{"formula": "a-InGaZnO₄ at a low density of 4.75 g/cm³", "case": "O atom (bonded to 4 Zn; 3.66 Å from the defect) at interstitial H (charge -1; as a hydroxyl; nearest metals Zn at 2.3 Å, Ga at 2.3 Å, In at 2.6 Å, In at 2.8 Å and In at 2.8 Å)", "xc": "LAK on r2SCAN geometries", "remark": "such values missed their lab check; a learned potential made the glass; it may ionize in a larger cell; metals trap two of the electrons, and in HSE06 such forms are almost never as stable as charge +1; includes a lasting rearrangement of the glass", "C_Q (e²qQ/h) of ¹⁷O [MHz]": -2.40}
{"formula": "non-crystalline Si₃N₄ with 4.3 surface NH₂ and 4.3 surface NH per square nanometer", "case": "(cyclopentadienyl)tris(dimethylamido)hafnium adsorbed on a full inhibitor layer of 1,2,4-triazole (bound by triazole + NH2* → C2H2N3* + NH3; 3.4 per nm²), less one molecule per cell,, 1.16 nm² cell", "xc": "r2SCAN+rVV10", "remark": "one patch of a glass that a learned potential made; the slab has a lower form", "closest C···H contact, C of the molecule to H of the surface [Å]": 2.21, "precursor Hf height relative to the top of the undisturbed layer (highest heavy atom) [Å]": 1.3, "net Bader charge of the adsorbed molecule [e]": 0.03}
{"formula": "Ba-substituted perovskite SrTiO₃ (3 Ba on Sr sites per 4 formula units)", "case": "lowest arrangement found, (001) film at -3% biaxial strain, space group P4mm", "xc": "DFT-LDA", "remark": "not checked against measurements; for one orientation of the dopants", "strain energy relative to the unstrained cell [meV per formula unit]": 103.8, "average in-plane normal stress (positive in tension) [GPa]": -9.8}
{"formula": "an isolated pair of neutral O and Bi atoms", "case": "lowest electronic state found", "xc": "scalar-relativistic r2SCAN", "highest occupied molecular orbital energy at a separation of 0.2 Å [eV]": -2.81, "highest occupied molecular orbital energy at a separation of 0.25 Å [eV]": -2.70, "highest occupied molecular orbital energy at a separation of 0.3 Å [eV]": -2.75, "highest occupied molecular orbital energy at a separation of 0.35 Å [eV]": -3.26, "highest occupied molecular orbital energy at a separation of 0.4 Å [eV]": -3.95, "highest occupied molecular orbital energy at a separation of 0.45 Å [eV]": -4.08}
{"formula": "electron-induced heterolysis of gas-phase Ir(NO) into the Ir anion and the NO cation", "xc": "ωB97M-V//ωB97X-D3(BJ)", "remark": "not checked against measurements; includes a large, rough spin-orbit shift", "reaction threshold energy from thermochemistry at 0 K [eV]": 10.14}
{"formula": "zinc oxide (ZnO)", "case": "Sb substituting for Zn (SbZn), charge +1, atom: O with 1 Sb at 2.04 Å and 3 Zn at 2.08 to 2.09 Å, 2.0 Å from the defect", "xc": "r2SCAN ΔSCF", "remark": "such values missed their lab check", "O 1s binding energy shift with respect to the pristine bulk [eV]": 1.06, "initial-state component of the oxygen 1s XPS chemical shift, referenced to the defect-free host [eV]": 1.42, "core-hole screening component of the oxygen 1s XPS chemical shift vs. the defect-free crystal [eV]": -0.36}
{"formula": "amorphous indium gallium zinc oxide with an atomic ratio of In:Ga:Zn = 3:2:1", "case": "O atom (bonded to 2 In, 1 Ga and 1 Zn; 2.64 Å from the defect) at interstitial H (charge +1; as a hydroxyl; nearest metals In at 2.4 Å, In at 2.6 Å, Ga at 2.6 Å, Ga at 2.6 Å and Zn at 2.7 Å)", "xc": "HSE06 on r2SCAN geometries", "remark": "such values missed their lab check; a learned potential made the glass", "C_Q (e²qQ/h) of ¹⁷O [MHz]": -3.28}
{"formula": "amorphous In-Ga oxide (In:Ga = 1:2)", "case": "Ga atom (bonded to 5 O at 1.88 to 1.98 Å), defect-free, quenched sample 2", "xc": "DFT (r2SCAN)", "remark": "such values missed their lab check; a learned potential made the glass", "NQCC C_Q for Ga-71 [MHz]": -18.9, "asymmetry parameter of the nuclear quadrupole interaction": 0.40}
{"formula": "loss of one H atom from adsorbed CH₂CH to the Ir(211) surface, leaving CH₂C* and H*", "xc": "r2SCAN+rVV10//rev-vdW-DF2", "remark": "the same calculation in rev-vdW-DF2 missed its lab check", "activation energy from the adsorbed reactant [eV]": 0.52}
{"formula": "gas-phase ligand-exchange reaction NbF₅ + Al(CH₃)₃ → Nb(CH₃)F₄ + Al(CH₃)₂F", "xc": "ωB97M-V//ωB97X-D3(BJ)", "remark": "not checked against measurements", "enthalpy change at 298 K from the separated reactants to the singlet activated complex of step 2 of 2 [kJ/mol]": -83.9}
{"formula": "dissociation of adsorbed MoO(NH₃) into adsorbed MoO(NH₂) and H on Mo/N-terminated β-Mo₂N(001)", "xc": "optB88-vdW//rev-vdW-DF2", "remark": "the same calculation in rev-vdW-DF2 missed its lab check", "activation energy from the adsorbed reactant [eV]": 0.50}
{"formula": "the aqueous conversion of [RuO(HO2)(O2)(OH)(H2O)] (trigonal bipyramidal, triplet, ligand bound by 2 O, protonated at O) to [RuO(O2)2(H2O)3] (octahedral, triplet, ligand bound by 2 O)", "case": "balanced by liquid water; ligand, in any protonation state: peroxide", "xc": "ωB97M-V/SMD//B3LYP-D4 with no outer waters", "remark": "not checked against measurements; a ligand is largely a radical, so the oxidation state is only formal", "standard Gibbs energy difference (products − reactants) at 25 °C [kJ/mol]": 25.9}